DFT results

formula  symmetry  method  result
KPuGeO5  C2/c  r2SCAN+U  average Bader charge of K 0.86 e; average Bader charge of Pu 2.71 e; average Bader charge of Ge 2.46 e; average Bader charge of O -1.21 e
La8RhPt5  I-4  r²SCAN  average Bader charge of La 1.37 e; average Bader charge of Rh -1.78 e; average Bader charge of Pt -1.84 e
La2NiFeO6  C2/m  r2SCAN+U  average QTAIM atomic volume of La 17.3 Å³; average QTAIM atomic volume of Ni 7.7 Å³; average QTAIM atomic volume of Fe 6.8 Å³; average QTAIM atomic volume of O 11.5 Å³
C8H8CuN14O4  P21/c  HSE  calculated minimum direct band gap 4.40 eV